monoclinic hafnia (No. 14), Pb<sub>Hf</sub>, net spin 1 μB at charge -1 and 0 μB at charge -2 / DD-r2SCAN (remark: one charge is never the lowest (negative U); such values missed their lab check) / emission FWHM at 0 K for electron capture in charge state -1: 0.59 eV